1. Au1 Cu2 In3 in P-3m1: GGA-PBEsol enthalpy of formation -0.1 eV atom⁻¹
2. epsilon-FeSi in P213, +0.5% biaxial strain in the (111) plane: GGA-PBE volume per atom 11 Å³/atom